When intermetallic CeY₃Ru₃ in R3m, no. 160 is calculated with r²SCAN, the L* value is 78, the colour parameter a* is 1, the CIELAB b* is 2 and the CIELAB chroma C* is 2.
When sodium protactinium plutonium sulfide (Na₂PaPuS₄) in P2/m, no. 10 is calculated with r²SCAN, the volume is 23.5 A^3/atom.